Calculated properties

## U2RuC2 in I4/mmm
r2SCAN results
density: 13.40 g/cm³
energy above competing phases: -41 meV/atom
cohesive energy: 6.82 eV/atom
states at Fermi level: 0.43 per eV per atom